Calculated properties

1. hexagonal yttrium oxysulfide (P$\bar{3}$m1): PBE (remark: doubtful) average nearest-neighbor distance 2.394 angstrom
2. Si5Ge3Sn2 (R3m), +0.75% biaxial strain in the (0001) plane: PBE mean density of states in a window of roughly ±0.2 eV centred on E$_{F}$ 0.062 states/eV per atom, strain energy E$_{s}$ 1.053 meV/atom, ⟨σ$_{∥}$⟩ (tension positive) 1.040 GPa